Simulation summary

## (210)-oriented InO6Sb3 surface (#206)
r²SCAN+rVV10 results
remark: perhaps lowered by a distortion
surface energy σ: 0.1 J m⁻²

## (101)-oriented Si4Zr5 surface (#92)
r2SCAN meta-GGA results
surface energy σ: 1.9 J m⁻²

## Mo3Sb4AsTe2 (I4/mmm), (101) surface
r²SCAN+rVV10 results
remark: may be polar
surface energy σ: 1.3 J m⁻²

## (101)-oriented F5Hg2K surface (#14)
r2SCAN meta-GGA results
surface energy σ: 0.4 J m⁻²

## (110)-oriented Ge3Li2Sr3 surface (#63)
r²SCAN+rVV10 results
surface energy σ: 0.8 J m⁻²

## (20-21)-oriented ordered Ta0.5Nb0.5N surface (#187)
r2SCAN meta-GGA results
surface energy σ: 2.8 J m⁻²

## (11-20)-oriented Ag4AuSr surface (#187)
DFT (PBEsol) results
surface energy σ: 0.9 J m⁻²

## Tl2PtAs4Se8 (P-1), (012) surface
r²SCAN+rVV10 results
surface energy σ: 0.2 J m⁻²

## (0001)-oriented Cs2O3Se surface (#164)
r2SCAN meta-GGA results
surface energy σ: 0.2 J m⁻²

## (001)-oriented F7LiSc2 surface (#119)
r2SCAN meta-GGA results
surface energy σ: 0.3 J m⁻²

## (0001)-oriented O9Sr4Ta2 surface (#165)
r2SCAN meta-GGA results
surface energy σ: 0.6 J m⁻²

## (101)-oriented ordered Hf0.6Ti0.4NbO3N surface (#4)
r2SCAN meta-GGA results
surface energy σ: 1.4 J m⁻²

## (10-11)-oriented Au5S4Tl3 surface (#166)
r2SCAN meta-GGA results
surface energy σ: 0.1 J m⁻²

## (110)-oriented GeW3 surface (#223)
r2SCAN meta-GGA results
surface energy σ: 2.3 J m⁻²

## (134)-oriented B4HfSc surface (#71)
DFT (PBEsol) results
surface energy σ: 3.3 J m⁻²

## (0001)-oriented BiGaO5Y2 surface (#187)
r2SCAN meta-GGA results
surface energy σ: 0.9 J m⁻²

## ScMnNi2 (P4/mmm), (211) surface
r2SCAN meta-GGA results
surface energy σ: 1.7 J m⁻²

## (01-11)-oriented CaNb2O6 surface (#147)
r2SCAN meta-GGA results
surface energy σ: 0.8 J m⁻²

## (122)-oriented AsHgI3Zn2 surface (#25)
r²SCAN+rVV10 results
surface energy σ: 0.3 J m⁻²

## (001)-oriented Al3Te5 surface (#4)
r2SCAN meta-GGA results
remark: perhaps lowered by a distortion
surface energy σ: 0.2 J m⁻²

## (20-21)-oriented Au2In3 surface (#194)
r2SCAN meta-GGA results
surface energy σ: 0.7 J m⁻²

## (20-23)-oriented BOs2 surface (#194)
r2SCAN meta-GGA results
surface energy σ: 3.5 J m⁻²

## (10-11)-oriented Bi4CuIr7Se11Sn surface (#146)
r²SCAN+rVV10 results
remark: may be polar
surface energy σ: 1.3 J m⁻²

## (10-12)-oriented Hf18Li5MgN24 surface (#164)
r2SCAN meta-GGA results
surface energy σ: 1.5 J m⁻²